Calculated properties

| Crystal | Case | Theory | Remark | Activation barrier (from the adsorbed state) [eV] | Transition-state energy (relative to the separated reactants) [eV] |
|---|---|---|---|---|---|
| monoclinic HfO2(001) after amination to coverages of 3.8 nm⁻² bridging NH2 and 3.8 nm⁻² bridging OH | reaction HfCl4 → HfCl3* + Cl*, 1.06 nm² cell | ωB97M-V//r2SCAN+rVV10 | r2SCAN+rVV10 missed its lab check on barriers; a lower path may exist; the slab has a lower form | 1.76 | -0.84 |